Calculations on Ag4Zn (I4/m) with DFT-r2SCAN yield an elastic constant (C11) of 130 GPa, an elastic constant (C12) of 86.9 GPa, an elastic constant (C13) of 97.4 GPa, an elastic constant (C33) of 117 GPa, an elastic constant (C44) of 41.6 GPa and an elastic constant (C66) of 32.5 GPa. With r²SCAN+U, we obtain for Sr2CoGaO5 (Cmc21) an elastic constant (C44) of 58.5 GPa, an elastic constant (C55) of 62.1 GPa and an elastic constant (C66) of 67.3 GPa.